According to r²SCANh, HgBaO2 (P6322) has a net magnetization of 0.00 Bohr magnetons per atom. At the PBE level, Mo2SF (P-6m2) shows a crystal density of 6.90 g/cc, an E_compound − E_competing phases of 467 meV atom⁻¹, an E_coh per atom of 4.82 eV per atom and a DOS(EF) of 0.95 per eV per atom. According to r2SCAN, MnBaNH (P4/nmm) has a ΔHf of -0.57 eV per atom. At the r²SCAN+rVV10 level, Be3GaAsTe3 (R3m) shows an average volume per atom of 22.4 Å³/atom.